Calculated properties

When TiNbIn in I4mm is calculated with mBEEF, the electronic DOS in a window of about ±0.2 eV centered on the Fermi energy is 1.099 states/eV per atom and the average band velocity magnitude at E$_F$ is 2.519 10⁵ m/s.
We ran r²SCAN on WCu5 in Cmmm and found that its electronic DOS in a window of about ±0.2 eV centered on the Fermi energy is 0.629 states/eV per atom.
When AuGaSn in F$\bar{4}$3m is calculated with LDA, the electronic DOS in a window of about ±0.2 eV centered on the Fermi energy is 0.325 states/eV per atom and the average band velocity magnitude at E$_F$ is 10.74 10⁵ m/s.
We ran PBEsol on BaIr in R$\bar{3}$m and found that its electronic DOS in a window of about ±0.2 eV centered on the Fermi energy is 1.196 states/eV per atom, its average band velocity magnitude at E$_F$ is 2.820 10⁵ m/s and its largest local spin magnetic moment μ$_{spin}$ is 0.111 μ_B.
We ran PBEsol on B2 FeSi (+2% biaxial strain parallel to (110)) (remark: doubtful: the average over energy may be far from the value at the Fermi level itself, and can even change the other way) and found that its electronic DOS in a window of about ±0.2 eV centered on the Fermi energy is 0.357 states/eV per atom.
We ran LDA on Eu$_2$CuZn in R3m and found that its electronic DOS in a window of about ±0.2 eV centered on the Fermi energy is 1.216 states/eV per atom, its average band velocity magnitude at E$_F$ is 2.465 10⁵ m/s, its spin polarisation in the vicinity of the Fermi level is 37.18 % and its largest local spin magnetic moment μ$_{spin}$ is 6.787 μ_B.
We ran rVV10 on Mg$_4$Au$_3$Ga in P4/mmm and found that its electronic DOS in a window of about ±0.2 eV centered on the Fermi energy is 0.294 states/eV per atom.
We ran HSE06 on Ta2Co in I4/mcm (-2% biaxial strain in the (110) plane) (remark: doubtful: the average over energy may be far from the value at the Fermi level itself, and can even change the other way) and found that its electronic DOS in a window of about ±0.2 eV centered on the Fermi energy is 0.595 states/eV per atom.
We ran HSE06 on ZrTiSi$_2$ in Amm2 and found that its electronic DOS in a window of about ±0.2 eV centered on the Fermi energy is 0.248 states/eV per atom, its average band velocity magnitude at E$_F$ is 4.595 10⁵ m/s, its VRH shear modulus G is 97.31 GPa, its aggregate Young's modulus Y (VRH) is 241.5 GPa, its Voigt-Reuss-Hill Poisson ratio ν$_{VRH}$ is 0.241 and its speed of sound (longitudinal, polycrystalline) is 7.525 km/s.
When CaZrSb in P4/nmm is calculated with HSE06, the electronic DOS in a window of about ±0.2 eV centered on the Fermi energy is 0.243 states/eV per atom.
We ran PBEsol+SOC on IrPtCu in P4/nmm and found that its electronic DOS in a window of about ±0.2 eV centered on the Fermi energy is 0.648 states/eV per atom.
When SrAl2GaGe in Imm2 is calculated with optB86b-vdW, the electronic DOS in a window of about ±0.2 eV centered on the Fermi energy is 0.339 states/eV per atom.